Computed values

Task: estimate the DFT-PBEsol result for ordered Hf0.5Zr0.5O2 (P21/c) (under biaxial strain of -1.5% in the (001) plane).
Answer: longest Zr–neighbour distance in the first coordination sphere 2.099 Å and relative change in the (001) interplanar spacing 1.249 %